Simulation summary

interstitial O in a-InGaZnO4 at a reduced density of 4.75 g/cm³, site whose relaxed q = 0 state is a peroxy group, bonds in Å: first O to Ga 1.90 and 1.95, second O to Zn 2.07 and In 2.33
functional: DFT (r2SCAN)
remark: a learned potential made the glass; not checked against measurements, and a related check on crystals missed; the RPA puts such levels lower in energy; one site in one model
(0/−2) charge transition level below the CBM: 0.87 eV

4H-SiC (#186), complex formed by a vacant silicon site and fluorine incorporated on the carbon sublattice, 4H polytype, charge +2, spin 3/2, on the hexagonal site of Si and the quasi-cubic site of C, about Cs symmetry, nucleus: C with 3 Si at 1.84 to 1.85 Å, with the most spin, mean of 3 alike
functional: r2SCAN on HSE06 geometries
remark: a state with opposed spins is lower; not HSE06's ground state
Voronoi atomic spin population ρ: 0.762 electrons

Si(100) (2×1) surface with two H per dimer, one on each dimer atom, reaction Si-H* + Hf(NEtMe)4 → Si-Hf(NEtMe)3* + HNEtMe (ligand exchange on a hydrogen-ended surface), cell cross-section 1.18 nm² parallel to the surface
functional: rev-vdW-DF2//r2SCAN+rVV10
remark: not checked against measurements; a lower path may exist; crowded by its periodic images
surface reaction barrier from the adsorbed reactant, E_act: 0.56 eV
TS energy vs. separated reactants: -0.23 eV
reverse activation energy from the adsorbed products: 0.07 eV

an isolated pair of neutral Au and Bi atoms, lowest electronic state found, relative to the separate atoms
functional: scalar-relativistic CCSD(T)
remark: not checked against measurements
interaction potential at an internuclear distance of 0.9 Å: 655.9 eV
interaction potential at an internuclear distance of 1 Å: 413.8 eV
interaction potential at an internuclear distance of 1.1 Å: 266.3 eV

alpha-SnO (#129), platinum in an interstitial position, μi = μi(pure element) for every species
functional: r2SCAN+rVV10 with HSE06 band edges
remark: an unsure finite-size correction; a lower state may be missing; not checked against measurements
E_form (EF at midgap): 1.59 eV
stable charge state q at midgap EF: 0.00 e

isolated system of one neutral gallium atom and one neutral barium atom, lowest-energy spin-unrestricted solution found
functional: scalar-relativistic r2SCAN
N↑ − N↓ at 2.2 Å separation: 1
N↑ − N↓ at 2.4 Å separation: 3
N↑ − N↓ at 2.6 Å separation: 3

amorphous In-Ga-Zn oxide (In:Ga:Zn = 3:1:2), Zn atom (bonded to 4 O; 2.98 Å from the defect) at an O vacancy holding one H (charge +1; as H on metal; the missing O was bonded to 1 In, 1 Ga and 2 Zn; nearest metals Ga at 1.7 Å, In at 2.2 Å, Zn at 2.9 Å, Zn at 3.0 Å and Zn at 3.0 Å)
functional: DFT (r2SCAN)
remark: such values missed their lab check; a learned potential made the glass; includes a lasting rearrangement of the glass
⁶⁷Zn C_Q: -18.9 MHz
η (EFG): 0.46

OH-terminated α-cristobalite SiO2(101) bearing 4.9 single Si–OH groups per square nanometer, Zn atom (bonded to 2 Cl, and to 2 O of the surface) of intact adsorbed ZnCl2, 0.61 nm⁻² coverage
functional: r2SCAN on r2SCAN+rVV10 geometries
net Bader charge of the zinc atom in the ground state: 1.23 e
q_Bader(Zn) with the core hole (hole charge included): 1.81 e
ΔN_Bader of the adsorbate (core-hole state minus ground state, overestimates charge transfer): 0.16

GaN, complex formed by a nitrogen self-interstitial and a nitrogen self-interstitial, charge +1, spin 1/2, about C1 symmetry, nucleus: Ga with 4 N at 1.91 to 1.96 Å, 2.45 Å from the atom with the most spin
functional: hybrid DFT (HSE06)
remark: the isotropic part lacks core polarization
isotropic hyperfine parameter a(⁶⁹Ga): 34.6 MHz
anisotropic part (A∥ − a_iso)/2 of the ⁶⁹Ga hyperfine interaction: 2.92 MHz

bcc Mo(110)/TaN(111)/bcc Mo(110) junction with 15 atomic layers of Ta-terminated rock-salt TaN, bottom-to-top order, 6:5:6 commensurate interface supercell (surface cells per layer), max. strain 0.9%, layer-to-layer twist of close-packed rows 19°, then 19°
functional: RPBE
remark: the same calculation in r2SCAN missed its lab check; an idealized interface; a layer is distorted or partly rebuilt
W_adh (TaN/upper Mo): 4.58 J/m2

gas-phase reaction SeH(vinyl) → SeH + vinyl
functional: a collision-limit estimate on PBE0-D3(BJ)
remark: not checked against measurements
log10(k∞,max/s⁻¹) at 200 °C: -15.8
log10(k∞,max/s⁻¹) at 300 °C: -10.0
log10(k∞,max/s⁻¹) at 400 °C: -5.8

Si2N2O in non-crystalline form, reaction Si-N + HF → Si-F + H-N of one molecule with one Si-N bond, one typical site, r(Si–N) = 1.75 Å, CN of attacked Si = 2 O + 2 N, CN of leaving N = 3 Si, θ(Si–N–Si) = 131°, 132° from the reacting bond
functional: rev-vdW-DF2 on r2SCAN+rVV10 geometries
remark: not checked against measurements; a learned potential made the glass
E(pre-reaction complex) − E(empty glass) − E(free molecule): -0.26 eV

few-layer WS2 (N = 4) stacked as AbA–BaB–AcA–CaC, stacking sequence read from the bottom up, capital letters denote anions
functional: rev-vdW-DF2
remark: not checked against measurements
valence band maximum with respect to the top-surface vacuum level: -5.414 eV
conduction band minimum relative to the top vacuum level: -4.309 eV

single molybdenum adatom on Co(0001) whose surface layer is a quarter Mg
functional: RPBE
remark: not checked against measurements; the adatom is metastable, as it's lower once it enters or rearranges the surface; the added element's arrangement is assumed
lowest hopping diffusion barrier: 1.396 eV

perovskite compound SrTiO3, (110) epilayer, biaxial strain 0%, SG R3c, pseudocubic a ≤ b, single domain, T = 0 K, const. strain
functional: r2SCAN+rVV10 with PBEsol's Born charges and ε∞
remark: this method missed its lab check; functionals disagree on how polar it is; seems to include a switch that may be irreversible; the cell is polar, so this may be a frozen ferroelectric's response; its symmetry isn't settled; r2SCAN+rVV10 missed a lab check of how strain shifts anatase's soft mode; omits the quantum motion that keeps real SrTiO3 non-polar
change in out-of-plane polarization from 0 to 1 MV/cm, for the softer sign of the field: 36.46 μC/cm²
energy stored per unit volume at a through-thickness field of 1 MV/cm of the softer polarity: 4.92 J/cm³

otherwise H-passivated Si(001)-2×1 surface, reaction Ge2H6(g) → Ge2H5* + H* (dissociative adsorption; Ge2H5 goes to the Ge atom and H to the Si atom) at the two atoms of one dimer (bare Si and bare Ge), cell cross-section 2.36 nm² parallel to the surface
functional: HSE06-D3(BJ)//r2SCAN+rVV10
remark: not checked against measurements
adsorption energy prior to reaction, negative for binding: -0.71 eV
reaction energy from separated reactants to product: -2.60 eV

Mo (Im-3m), free-standing 2.9 nm thick (110) film, 13 atomic layers, with 7.1 N atoms/nm² adsorbed in an ordered layer on the top face
functional: DFT (r2SCAN)
N height above the topmost atom of the film: 1.02 Å
d_min(N_ads–Mo): 1.95 Å

the reaction CH3NH* → CH3N* + H* on Ni(111)
functional: rev-vdW-DF2
remark: this method missed its lab check
forward activation barrier from the adsorbed reactant: 0.60 eV

aqueous conversion of [Cu(C3H4N2)2(H2O)4]²⁺ (octahedral, doublet, ligand bound by 2 ring N, protonated at ring N ×2) to [Cu(C3H4N2)2(H2O)3]²⁺ (square pyramidal, doublet, ligand bound by 2 ring N, protonated at ring N ×2), balanced by liquid water; ligand, in any protonation state: pyrazole
functional: LC-ωPBE-D3(BJ)/SMD//B3LYP-D4 with no outer waters
remark: not checked against measurements
standard Gibbs energy change at 25 °C: -3.5 kJ/mol

polar orthorhombic (Pca21) HfO2 with Gd on 12.5% of the cation sites, Ce on 6.25% of the cation sites and compensating vacancies on 3.12% of the O sites, stress-free, one quasi-random Hf26Gd4Ce2O62 cell
functional: r2SCAN+rVV10
remark: the polar phase is strongly distorted
average effective coordination number of Gd: 6.8
average bond length lav of Gd: 2.324 Å
average effective coordination number of Hf: 6.6
average bond length lav of Hf: 2.129 Å
average effective coordination number of Ce: 7.6
average bond length lav of Ce: 2.318 Å

SiN:H (Si-rich, amorphous, H content 13 at.%, model Si52N56H16), reaction Si-Si + H2O → Si-OH + H-Si of one molecule with one Si-Si bond, 3-bond average, typical sites
functional: r2SCAN+rVV10
remark: barely checked against measurements; the glass is a bond-switching model; probably about 0.2 eV too low, to judge by coupled cluster on molecules; many such bonds gave no path; at some sites the attacked bond doesn't fully break
energy of the activated complex relative to the free gas and the bare glass: 1.57 eV
E_act with respect to the molecule's most favorable state next to the bond: 1.53 eV

gaseous TaCl(NMe2), name: chloro(dimethylamido)tantalum
functional: ωB97X-D3(BJ)
remark: a ground state's spin is unsure
E_ZPE: 2.255 eV

TiO2 (rutile), (101) film at -3% biaxial strain, space group P21/c, the ideal rutile cell's axes, single domain at 0 K and fixed strain
functional: DFT (PBEsol)
remark: the same calculation in r2SCAN+rVV10 missed its lab check; undoped rutile TiO2 comes out much too soft
minimum eigenvalue of the total (electronic + ionic) dielectric tensor: 156
second-largest principal static dielectric constant: 199
largest principal static dielectric constant: 540

gas-phase negative ion formation via e⁻ + InHI2 → InHI⁻ + I
functional: r2SCAN-D4//ωB97X-D3(BJ)
remark: not checked against measurements
thermochemical threshold Eth(0 K): 0.53 eV

amorphous Ga-Zn oxide (Ga:Zn = 1:5), O atom (bonded to 1 Ga and 3 Zn at 1.88 to 2.11 Å), defect-free, quenched sample 1
functional: HSE06 on r2SCAN geometries
remark: such values missed their lab check; a learned potential made the glass; the sign means little, as η is near 1
¹⁷O quadrupole coupling constant (C_Q): -3.00 MHz

amorphous HfO2 with 6.7 OH per nm², reaction [C6H5S]* + HfCp(NMe2)3 → NMe2* + [C6H5S]Hf(C5H5)(NMe2)2 (HfCp(NMe2)3 = (cyclopentadienyl)tris(dimethylamido)hafnium) at a full inhibitor layer of benzenethiol (bound by PhSH + OH* → C6H5S* + H2O; 4.2 per nm²), less one molecule per cell,, 1.19 nm² cell, gas at 10 Pa
functional: transition-state theory on HSE06-D3(BJ)//r2SCAN+rVV10
remark: not checked against measurements; from a constrained structure, not a true saddle; one patch of a glass that a learned potential made; with estimated vibrations
lg(k/s⁻¹) for the reaction starting from the adsorbed state, 250 °C: -7.9

electron-impact fragmentation of V(O)H3 gas into a rearranged V(O)H2⁺ cation and the atomic anion H⁻
functional: CCSD(T)//ωB97X-D3(BJ)
remark: not checked against measurements; some of this molecule's thresholds have a large triples correction
thermochemical threshold Eth(0 K): 9.00 eV

CH2CHC(O)CHCC* → CHCHC(O)CHCC* + H* on Rh(211)
functional: r2SCAN+rVV10//rev-vdW-DF2
remark: the same calculation in rev-vdW-DF2 missed its lab check; the slab's lower magnetic state isn't used
forward activation barrier from the adsorbed reactant: 0.51 eV

4H-SiC/SiO2 heterostructure formed on the polar faces (model no. 3), model's 81 C atoms bonded to four Si in the 4H-SiC in a stack
functional: PBEsol on HSE06 geometries
remark: atoms' shifts narrowly missed their lab check; one small model of the interface
mean initial-state C 1s binding-energy shift (relative to the mean line inside the 4H-SiC): -0.01 eV
lowest initial-state C 1s binding-energy shift (relative to the mean line inside the 4H-SiC): -0.77 eV
highest initial-state C 1s binding-energy shift (relative to the mean line inside the 4H-SiC): 0.37 eV

free-standing 2H-MoTe2 monolayer with an Ti interstitial inside the layer
functional: rev-vdW-DF2
remark: not checked against measurements
binding energy of the free neutral atom to the sheet (positive if bound): 4.82 eV

cyclo[CCH2CH2CHCH(O)CH2CH2CH](ads) + O(ads) → cyclo[CCCH2CH2CH(O)CHCH2CH2](ads) + OH(ads) on Ir(211)
functional: r2SCAN+rVV10//rev-vdW-DF2
remark: not checked against measurements
reaction energy relative to isolated adsorbed species, without coadsorbate interactions: -0.45 eV

gas-phase ion-pair formation e⁻ + SiMe2Ph → SiMePh⁺ + CH3⁻ + e⁻
functional: PBE0-D3(BJ)//ωB97X-D3(BJ)
remark: not checked against measurements
thermochemical threshold Eth(0 K): 10.08 eV